DFT results

Compound & Theory & Remark & Result \\
\hline
Ge/Si0.21875Ge0.71875Sn0.0625 heterojunction on a (110) Ge substrate & HSE06 + spin-orbit coupling & - & conduction-band offset (Si0.21875Ge0.71875Sn0.0625 minus Ge) 0.055 eV; valence-band offset (Ge minus Si0.21875Ge0.71875Sn0.0625) 0.087 eV; computed band gap Eg of Ge 0.716 eV; computed band gap Eg of Si0.21875Ge0.71875Sn0.0625 0.858 eV \\
crystalline Nb3WC4/Al2O3 gate stack, with 7 O/nm² at the interface & r²SCAN with HSE06 band edges & a learned potential made the glass; doubtful & hole injection barrier 3.704 eV \\